DFT results

formula & system & method & remark & shortest C-Mo distance (adsorbate C, surface Mo) [angstrom] & shortest H-Mo distance (adsorbate H, surface Mo) [angstrom] & shortest O-Mo distance (adsorbate O, surface Mo) [angstrom] & maximum C-H bond length within the adsorbate [angstrom] & intra-adsorbate C–C bond length [angstrom] & carbon–oxygen bond length in the adsorbate [angstrom] \\
\hline
CH3CHOH adsorbed on Mo(110) precovered with 4.5 N(CH3)2 per nm² & 1.12 nm² cell & rev-vdW-DF2 & the layer rearranges into a higher form than its reference, and a lower one may exist & 2.22 & 2.12 & 2.26 & 1.12 & 1.53 & 1.49 \\